| crystal | space group | method | result |
|---|---|---|---|
| Cs3Fe3Os4O16 | P-43m | r2SCAN+U | stabilisation energy of the lowest-energy order found (collinear or non-collinear) with respect to the candidate's own magnetic order 0.0 meV per magnetic atom; energy gain of noncollinear order at fixed geometry 0.0 meV per magnetic atom; noncollinear stabilization energy relative to the most stable collinear configuration 0.0 meV per magnetic atom; energy lowering from the most stable planar or collinear to a non-coplanar spin structure 0.0 meV per magnetic atom; energy gain of the most stable spin configuration, collinear or otherwise, over ferromagnetic alignment 342 meV per magnetic atom; magnetisation with non-collinear order allowed 0.07 T |
| Mn3TiO6 | P31m | r2SCAN+U | stabilisation energy of the lowest-energy order found (collinear or non-collinear) with respect to the candidate's own magnetic order 4.6 meV per magnetic atom; energy gain of noncollinear order at fixed geometry 5.0 meV per magnetic atom; angle between the nearest non-collinear spins 149 deg; noncollinear stabilization energy relative to the most stable collinear configuration 4.6 meV per magnetic atom; energy lowering from the most stable planar or collinear to a non-coplanar spin structure 0.0 meV per magnetic atom; energy gain of the most stable spin configuration, collinear or otherwise, over ferromagnetic alignment 43 meV per magnetic atom |
| Ca3Fe2(SeO3)6 | R-3c | r2SCAN+U | stabilisation energy of the lowest-energy order found (collinear or non-collinear) with respect to the candidate's own magnetic order 0.0 meV per magnetic atom; energy gain of noncollinear order at fixed geometry 0.0 meV per magnetic atom; noncollinear stabilization energy relative to the most stable collinear configuration 0.0 meV per magnetic atom; energy lowering from the most stable planar or collinear to a non-coplanar spin structure 0.0 meV per magnetic atom; energy gain of the most stable spin configuration, collinear or otherwise, over ferromagnetic alignment 3 meV per magnetic atom; magnetisation with non-collinear order allowed 0.00 T |
| manganese sulphate | Cmcm | r2SCAN+U | stabilisation energy of the lowest-energy order found (collinear or non-collinear) with respect to the candidate's own magnetic order 0.0 meV per magnetic atom; energy gain of noncollinear order at fixed geometry 0.0 meV per magnetic atom; noncollinear stabilization energy relative to the most stable collinear configuration 0.0 meV per magnetic atom; energy lowering from the most stable planar or collinear to a non-coplanar spin structure 0.0 meV per magnetic atom; energy gain of the most stable spin configuration, collinear or otherwise, over ferromagnetic alignment 5 meV per magnetic atom; magnetisation with non-collinear order allowed 0.00 T |
| NiFe5In6O18 | P-62m | r2SCAN+U+rVV10 | stabilisation energy of the lowest-energy order found (collinear or non-collinear) with respect to the candidate's own magnetic order 7.3 meV per magnetic atom; energy gain of noncollinear order at fixed geometry 5.9 meV per magnetic atom; noncollinear stabilization energy relative to the most stable collinear configuration 7.3 meV per magnetic atom; energy lowering from the most stable planar or collinear to a non-coplanar spin structure 0.0 meV per magnetic atom; energy gain of the most stable spin configuration, collinear or otherwise, over ferromagnetic alignment 178 meV per magnetic atom |
| AlMoO3 | P63/mmc | r2SCAN+U | stabilisation energy of the lowest-energy order found (collinear or non-collinear) with respect to the candidate's own magnetic order 0.0 meV per magnetic atom; energy gain of noncollinear order at fixed geometry 10.1 meV per magnetic atom; noncollinear stabilization energy relative to the most stable collinear configuration 0.0 meV per magnetic atom; energy lowering from the most stable planar or collinear to a non-coplanar spin structure 0.0 meV per magnetic atom; energy gain of the most stable spin configuration, collinear or otherwise, over ferromagnetic alignment 81 meV per magnetic atom; magnetisation with non-collinear order allowed 0.00 T |
| manganese monoxide | Pm-3n | r2SCAN+U | stabilisation energy of the lowest-energy order found (collinear or non-collinear) with respect to the candidate's own magnetic order 0.0 meV per magnetic atom; energy gain of noncollinear order at fixed geometry 0.0 meV per magnetic atom; noncollinear stabilization energy relative to the most stable collinear configuration 0.0 meV per magnetic atom; energy lowering from the most stable planar or collinear to a non-coplanar spin structure 0.0 meV per magnetic atom; energy gain of the most stable spin configuration, collinear or otherwise, over ferromagnetic alignment 114 meV per magnetic atom; magnetisation with non-collinear order allowed 0.00 T |
| MnFe6In4AlO18 | Amm2 | r2SCAN+U+rVV10 | stabilisation energy of the lowest-energy order found (collinear or non-collinear) with respect to the candidate's own magnetic order 1.3 meV per magnetic atom; energy gain of noncollinear order at fixed geometry 0.7 meV per magnetic atom; noncollinear stabilization energy relative to the most stable collinear configuration 0.0 meV per magnetic atom; energy lowering from the most stable planar or collinear to a non-coplanar spin structure 0.0 meV per magnetic atom; energy gain of the most stable spin configuration, collinear or otherwise, over ferromagnetic alignment 164 meV per magnetic atom; magnetisation with non-collinear order allowed 0.00 T |